Computed values

Task: estimate the PBEsol result for tetragonal Mg2ScPb intermetallic (space group P4/mmm, No. 123).
Answer: minimum optical phonon frequency ω_min at the Γ point (imaginary modes negative) 122.6 cm^-1

Task: estimate the HSE06 result for tetragonal CdBi2SiN4 (space group I-42m, No. 121) (under an applied pressure of 10 GPa).
Answer: minimum optical phonon frequency ω_min at the Γ point (imaginary modes negative) -67.77 cm^-1

Q: What does PET-OMAD-S (machine-learned potential) give for Ag2CdSiSe3Te (space group Cm) (+3% biaxial strain in the (100) plane, other dimensions held)?
A: The minimum optical phonon frequency ω_min at the Γ point (imaginary modes negative) is 36.74 cm^-1.

Task: estimate the MACE-MPA-0 (machine-learned potential) result for trigonal Ga3NPSb (space group P3m1, No. 156) (under an applied pressure of 2 GPa).
Answer: minimum optical phonon frequency ω_min at the Γ point (imaginary modes negative) 37.24 cm^-1

Q: What does vdW-DF-cx give for LiBa2AgSb2 (space group P-6m2)?
A: The minimum optical phonon frequency ω_min at the Γ point (imaginary modes negative) is 50.09 cm^-1.

Task: estimate the PBEsol result for zircon-type LuVO4 (space group I41/amd) (+1% uniaxial strain along [110]).
Answer: minimum optical phonon frequency ω_min at the Γ point (imaginary modes negative) 94.27 cm^-1, ⟨ε∞⟩ 4.488 and direction-averaged n(0) 2.118

Task: estimate the PBEsol result for monoclinic MoAs2 (molybdenum diarsenide) (space group C2/m, No. 12) (uniaxial strain ε = +1.5% along [001]).
Answer: minimum optical phonon frequency ω_min at the Γ point (imaginary modes negative) 135.3 cm^-1

Task: estimate the r2SCAN result for orthorhombic Ti2TaMo3 intermetallic (space group Cmmm, No. 65) (uniaxial strain ε = -1% along [100]).
Answer: minimum optical phonon frequency ω_min at the Γ point (imaginary modes negative) 118.1 cm^-1